Computed values

Within r2SCAN with HSE06's shift, AsTeS glass (atomic ratio As:Te:S = 5:16:79) (remark: a learned potential made the glass) is found to have a refractive index n at λ = 1550 nm of 2.519.
Si25.8Al6.6B2.4O65.2 glass was studied in r2SCAN+rVV10 (remark: a learned potential made the glass), where its mass per unit volume equals 2.231 g/cm³, its Young's modulus (Y) equals 65.2 GPa, its ⟨CN_cation⟩ equals 3.96, its mean bond distance equals 1.631 Å and its formation energy per atom (E_form) equals -2.95 eV/atom.
Zr19.8Y16.2O64 glass was studied in r2SCAN (remark: a learned potential made the glass), where its εs equals 20.5.
FeTaB glass (atomic ratio Fe:Ta:B = 72:16:12) was studied in r2SCAN (remark: a learned potential made the glass), where its mass per unit volume equals 9.708 g/cm³, its average number of nearest neighbors per atom equals 12.4, its mean bond distance equals 2.581 Å and its formation energy per atom (E_form) equals 0.0653 eV/atom.